DFT results

the reaction MoCl4* → MoCl3* + Cl* on Mo(321) precovered with 7.2 CH3 per nm², 1.11 nm² cell by r²SCAN+rVV10//rev-vdW-DF2 (remark: the same calculation in rev-vdW-DF2 missed its lab check on clean surfaces' barriers; the layer rearranges into a higher form than its reference, and a lower one may exist; an adsorbed state may be short-lived; the saddle has no imaginary mode on a rigid slab; the search may have missed a lower arrangement of the layer) => activation barrier relative to the adsorbed reactant 0.31 eV
surface reaction CH3CH2OH* → CH3CHOH* + H* over Ir(111) in the presence of 3.1 adsorbed acac groups per nm², 1.61 nm² cell, acac: acetylacetonate by rev-vdW-DF2 (remark: this method missed its lab check on clean surfaces' barriers; the layer has a lower arrangement that the search missed; the search may have missed a lower arrangement of the layer) => activation barrier relative to the adsorbed reactant 0.91 eV, ETS relative to the gas-phase reactant 0.42 eV
the reaction Rh(MeCp)(chd)* → Rh(chd)* + (MeCp)* on Rh(111) precovered with 10.2 H per nm², 1.57 nm² cell, chd: 1,3-cyclohexadiene by rev-vdW-DF2 (remark: this method missed its lab check on clean surfaces' barriers; the path may rise further; only an estimate, as no saddle converged) => activation barrier relative to the adsorbed reactant 0.53 eV
SiHCH2CHCH2(a) → CH2CHCH2(a) + SiH(a), CoSi2(110), Co/Si termination by r²SCAN+rVV10//rev-vdW-DF2 (remark: the same calculation in rev-vdW-DF2 missed its lab check; the surface itself rearranges) => activation barrier relative to the adsorbed reactant 1.14 eV